ωB97M-V/SMD//B3LYP-D4 run on W–O bond cleavage in WO2(OH)-OWO2OH (WO3 cluster model) by acetic acid in aqueous solution, plus 3 explicit H2O, etchant conc. 1 M, route beginning with attachment of the incoming group to the metal (remark: this method missed its lab check; the metal has fewer neighbors than in many solids, so may react far more easily than its film; the metal may hold too few waters; ωB97M-V's barriers on metals are below measured ones; forms with a further bridge, which can be much lower, were left out) finished: gas-phase ΔE_el part of the activation Gibbs energy at 25 °C = -86.5 kJ/mol, continuum solvation term of the activation Gibbs energy ΔG‡ at 25 °C = 137.7 kJ/mol, ΔZPE‡ at 25 °C = -7.8 kJ/mol, thermal enthalpy term in the activation free energy at 25 °C = -0.4 kJ/mol, ΔG‡ − ΔH‡ at 25 °C (entropic term, −TΔS‡) = -0.6 kJ/mol
RPBE//r2SCAN+rVV10 run on bare Si(001)-2×1 surface, reaction H2S(g) → SH* + H* (dissociative adsorption) at facing atoms of two dimer rows (bare Si and bare Si), 2.36 nm² surface cell (remark: not checked against measurements; a state with two lone dangling bonds may have a lower, spin-polarized form) finished: reaction energy relative to the separated reactants = -1.65 eV
harmonic transition-state theory on rev-vdW-DF2 run on reaction Ir(hfac)(CO)2* → Ir(CO)2* + hfac* on Ir(111) precovered with 5.6 CO per nm², 1.61 nm² cell, hfac: hexafluoroacetylacetonate (remark: this method missed its lab check on clean surfaces' barriers; DFT didn't follow the whole path; may be too fast, as any rise to the separated fragments isn't counted) finished: 200 °C forward rate constant, log10(k/s⁻¹) = 6.4, 300 °C forward rate constant, log10(k/s⁻¹) = 7.5, 400 °C forward rate constant, log10(k/s⁻¹) = 8.4, base-10 logarithm of the reaction probability per incident gas molecule at 300 °C, if not blocked by the layer = -0.1
r2SCAN+rVV10 run on rearranged, initially bare monoclinic ZrO2(001) surface at an adsorbed HF coverage of 16.8 nm⁻², 1.07 nm² surface cell (remark: a rebuilt layer, which a real surface needn't reach) finished: average Bader atomic charge before the modification, for lifted surface Zr bonded to 6 of the added F = 2.59 e, mean Bader charge after the modification, lifted surface Zr bonded to 6 F of the added atoms = 2.86 e, d_avg of uncleaved zirconium–oxygen back bonds before the surface is modified (surface Zr subsequently raised and coordinated by 6 added F) = 1.961 Å, average post-modification Zr–O bond distance over the unbroken backbonds of lifted surface Zr coordinated to 6 added F = 2.252 Å
transition-state theory with Eckart tunneling on CCSD(T)//ωB97X-D3(BJ) run on the gas-phase protolysis SiH2(N(CH3)2)(OCH3) + CH3OH → SiH(N(CH3)2)(OCH3)2 + H2 (remark: the same calculation in ωB97M-V missed its lab check on rates) finished: log10 rate constant (cm3 molecule-1 s-1, 100 °C, high-P limit) = -30.0, log10 rate constant (cm3 molecule-1 s-1, 200 °C, high-P limit) = -26.9, log10 rate constant (cm3 molecule-1 s-1, 300 °C, high-P limit) = -24.8, log10 rate constant (cm3 molecule-1 s-1, 400 °C, high-P limit) = -23.3
r2SCAN meta-GGA run on amorphous In-Zn oxide (In:Zn = 1:5), O atom (bonded to 4 Zn; 2.66 Å from the defect) at an O vacancy (charge +2; the missing O was bonded to 4 Zn; nearest metals Zn at 1.9 Å, Zn at 2.0 Å, Zn at 2.1 Å, Zn at 2.9 Å and Zn at 3.3 Å) (remark: not checked against measurements; a learned potential made the glass; without the cell's charged background, about 0.2 eV higher per unit of positive charge; with the core hole its sign may differ) finished: initial-state ΔBE(O 1s) vs. the O mean in the defect-free film = 0.35 eV, initial-state oxygen 1s core-electron binding energy minus that of the same atom without the defect = 0.38 eV
HSE06 on r2SCAN geometries run on amorphous Ga2O3, O atom (bonded to 3 Ga; 2.47 Å from the defect) at interstitial H (charge -1; as a hydroxyl; nearest metals Ga at 2.4 Å, Ga at 2.4 Å, Ga at 2.6 Å, Ga at 2.6 Å and Ga at 2.6 Å) (remark: such values missed their lab check; a learned potential made the glass; metals trap two of the electrons; includes a lasting rearrangement of the glass) finished: ¹⁷O quadrupolar coupling constant C_Q = 6.57 MHz
DLPNO-CCSD(T)/CBS//B3LYP-D4 plus ωB97M-V/SMD solvation run on Si–Ge bond cleavage in SiH3-GeH3 (a cluster model of SiGe) by aqueous F⁻ in the presence of NH4⁺, with 3 extra water molecules treated explicitly, 1 mol L⁻¹ preassembled etchant, via an associative pathway (remark: this method missed its lab check; no saddle was found, so a constrained structure stands in for it) finished: Gibbs free energy of TS2 (Si–Ge bond cleavage) relative to the separated reactants at 25 °C = 67.1 kJ/mol, free-energy change at 25 °C on going from the isolated reactants to the third transition state (formation of the Si-O bond) = 71.2 kJ/mol
RPBE on r2SCAN geometries run on Si0.5Ge0.5(100) (2×1), H-capped on every dimer atom, with 1.6 nm⁻² of extra O added, recoil ejection of SiH from the surface, kick along the outward surface normal applied to SiH as a unit, 2 Si-Ge and 1 Si-O surface bonds, Si 1.36 Å beneath the topmost atom, 1.22 nm² supercell, T = 0 K (remark: not checked against measurements) finished: frozen-fragment dissociation energy for loss of neutral SiH = 6.93 eV
transition-state theory on HSE06-D3(BJ)//r2SCAN+rVV10 with a CCSD(T) cluster correction run on amorphous SiO2 with 4.1 OH per nm², reaction O-SiMe2Cl* + H2O → O-SiMe2(OH)* + HCl (co-reactant's ligand exchange; following O-H* + SiMe2Cl2 → O-SiMe2Cl* + HCl; the grafted Si is bonded to one O of the surface), 1.45 nm² cell (remark: r2SCAN+rVV10 missed its lab check on barriers; one patch of a glass that a learned potential made) finished: log10 of the rate constant (s⁻¹) for reaction from the adsorbed state at 300 °C = 0.5, log10 of the rate constant (s⁻¹) for reaction from the adsorbed state at 400 °C = 1.8
LAK on r2SCAN geometries run on a-In–Ga–Zn–O with cation ratio In:Ga:Zn = 1:2:1, H atom (neighbours Ga at 1.60 Å (which has 3 O), Zn at 1.99 Å (4 O); nearest O at 2.63 and 2.73 Å) at an O vacancy holding one H (charge +1; as H on metal; the missing O was bonded to 2 Ga and 1 Zn; nearest metals Ga at 1.7 Å, Zn at 2.2 Å, Ga at 2.9 Å, Ga at 3.0 Å and Zn at 3.3 Å) (remark: such values missed their lab check, which had only other elements; a learned potential made the glass; includes a lasting rearrangement of the glass) finished: ²H NMR quadrupolar coupling parameter C_Q = 0.078 MHz, quadrupolar asymmetry parameter η_Q = 0.09
RPBE on rescaled r2SCAN geometries run on TaN (No. 225), free-standing 0.65 nm diameter [111] nanowire, periodic Ta12N12 cell of 24 atoms, current parallel to the wire, at 300 K (remark: not checked against measurements; partly reconstructed from the ideal cut; functionals differ widely on its moments; gapped, so only thermal carriers conduct and the value is very unsure) finished: conductance in the ballistic limit = 0.0183 G₀, ballistic electrical conductance divided by cross-section area = 0.0042 ×10¹⁵ S/m², specific ballistic conductance (G/A) divided by its bulk value = 0.0025, conductivity normalised by its bulk value at the same constant τ = 0.0002
r2SCAN+rVV10//rev-vdW-DF2 run on the reaction Al(N(CH3)2)2I* → Al(N(CH3)2)2* + I* on Al/Cu-terminated θ-CuAl2(101) (remark: this method puts whole depositions too far uphill) finished: reaction energy for separately adsorbed reactants and products = 0.17 eV
RPBE on r2SCAN+rVV10 geometries run on short-circuited VN(111)/GaN(0001)/VN(111) capacitor with a wurtzite film and N-terminated electrodes, 8 cation layers, mismatch taken up by straining the rock-salt VN, abrupt interfaces, no domain walls (remark: not checked against measurements; an electrode reconstructed; sensitive to spin) finished: out-of-plane electric field E_film (negative if opposed to the polarization P) = 1.4 MV/cm
r2SCAN molecular dynamics run on bare amorphous Al2O3, one impact of a neutral 15 eV Ar atom, incident along the normal, aimed at a point 0.1 Å from the highest atom, which is O, on a line that passes 0.10 Å from O at the top and 1.49 Å from Al 0.5 Å below the top, slab at 0 K, depths below the host's highest atom, negative above it (remark: one trajectory, not a mean; a learned potential made the glass) finished: projectile nearest-neighbour distance after 97.1 fs = 2.76 Å, projectile nearest-neighbour distance after 138.9 fs = 3.10 Å, projectile nearest-neighbour distance after 180.9 fs = 3.33 Å, projectile nearest-neighbour distance after 222.9 fs = 3.47 Å, projectile nearest-neighbour distance after 264.9 fs = 3.53 Å, projectile nearest-neighbour distance after 306.9 fs = 3.76 Å
r2SCAN+rVV10 run on amorphous SiOₓ with x = 1.75 (modelled as Si40O70), reaction Si-O + H2 → Si-H + H-O of one molecule with one Si-O bond, at one 1.62 Å bond picked as typical, with the attacked Si bonded to 4 O, and the leaving O to 2 Si at an angle of 125° to the bond (remark: the glass is a bond-switching model) finished: ZPE correction to the energy of the reactant complex (relative to the isolated molecule and pristine glass) = 0.15 eV, zero-point energy correction to the transition-state energy relative to the free gas and the empty glass = 0.13 eV, ΔE_ZPE for the reaction (starting from the free gas and the empty glass) = 0.27 eV
r2SCAN meta-GGA run on wurtzite GaN (P63mc), Be on Ga's site next to F on N's site, in its lowest form at each charge (remark: not checked against measurements) finished: V_rel (q = +1, E_F = VBM) = -1.2 Å³, relaxation volume in charge state +1 with the Fermi level at the conduction band minimum = 4.5 Å³, formation energy shift per percent of tensile biaxial (001) strain, q = +1, at E_F = E_V = -35 meV/%, minimum ∂E_form/∂ε over orientations, uniaxial tension along [100] with lateral relaxation, charge state +1, Fermi level at E_v = -29 meV/%, upper limit over orientations of the formation energy vs. tensile strain slope, uniaxial stress along [100], charge +1, Fermi energy at the valence band edge = 23 meV/%
HSE06 ΔSCF run on HfO2/SiO2/Si(001), O atom (bonded to 1 Si at 1.67 Å and 2 Hf at 2.11 to 2.27 Å; 4.7 Å from the defect's centre; 0.4 Å into the amorphous SiO2 from the SiO2/HfO2 interface nearest the channel's upper face) at an O vacancy (charge +2; 0.5 Å into the amorphous SiO2 from the SiO2/HfO2 interface nearest the channel's upper face) in a stack (remark: atoms' shifts narrowly missed their lab check; one small model of the interface; includes a wider rearrangement of the stack; the defect has rebonded away from its first site; a final state kept from drawing electrons into an empty level; not converged with the cell's size) finished: O 1s core-electron binding energy (CEBE) minus its mean inside the amorphous SiO2 on the channel's top face without the defect = 0.08 eV
r2SCAN+rVV10 with HSE06 band edges run on ordered Ga0.5Al0.5Sb (No. 115), Ta_Al defect, alloy with an ordered atomic arrangement finished: no-phonon line energy for electron trapping by the defect in charge state +1 = 0.80 eV, reorganisation energy λ for electron capture by a centre of charge +1 = 0.06 eV, luminescence band width at 300 K for capture of an electron by the defect with charge +1 = 0.13 eV
HSE06 hybrid DFT run on c-In2O3, Zn_In-N_O, charge +2, spin 1, on the In site with 6 O at a mean 2.19 Å, about C1 symmetry, nucleus: In with 5 O at 2.10 to 2.17 Å, 3.35 Å from the atom with the most spin (remark: the isotropic part lacks core polarization) finished: ¹¹⁵In hyperfine A-tensor eigenvalue with the smallest absolute value = 9.98 MHz, intermediate-magnitude principal value of the ¹¹⁵In hyperfine tensor = 10.5 MHz, ¹¹⁵In HFC tensor principal value of greatest magnitude = 19.1 MHz
RPBE//rev-vdW-DF2 run on the reaction Rh(CH2CHCH2)(CO)2* → Rh(CO)2* + CH2CHCH2* on Si-terminated MnP-type RhSi(011) (axes b < a < c) precovered with 12.6 H per nm², 1.58 nm² cell (remark: the surface itself rearranges; the layer rearranges into a higher form than its reference, and a lower one may exist; only an estimate, as no saddle converged) finished: apparent activation energy relative to the gas-phase reactant = 0.72 eV, E_TS(covered) − E_TS(clean), both relative to the gas phase = 1.90 eV
HSE06 hybrid DFT run on O vacancy with added 2 H near the interface of SiO2 on Si(001) (model 2), 1.4 Å deep in a-SiO2, measured from interface 1 (remark: one site in one model; not checked against measurements) finished: passivation reaction energy referenced to molecular H2 (E_F at Si mid-gap, negative = exothermic) = -0.50 eV
r2SCAN+rVV10 run on otherwise clean Si(001)-(2×1) with one subsurface C atom directly below the reaction site, reaction BH2* → BH* + H* (decomposition of an adsorbed fragment; the group's H moves to a surface Si atom that is three or more bonds from its site, and its B atom bonds to a surface Si atom that is two bonds from its site) at the two atoms of one dimer (Si-BH2 and Si-H), 2.36 nm² surface cell (remark: a further reaction gives a lower product; the surface rearranged as it relaxed) finished: ZPE correction to the reaction energy = -0.02 eV
r2SCAN meta-GGA run on Ta2N (No. 162), vacancy-mediated osmium diffusion, Ta-substitutional, in a pair with V_Ta, rich limits at Δμ_i = 0 or zero vacancy formation energy, whichever is reached first, without other compounds (remark: this method missed its lab check; diffusion in real samples may be far faster) finished: activation energy for diffusion including vacancy formation in the tantalum-rich limit = 5.32 eV, activation energy for diffusion including vacancy formation in the nitrogen-rich limit = 3.78 eV